{"formula": "InGa6P3As4", "sg": "R3m, rhombohedral", "case": "Ge substituting for Ga (site 1 of 6), 1 out of 18", "xc": "LDA", "remark": "doubtful: it includes the strain energy of another functional's geometry", "substitution energy [eV]": 1.42}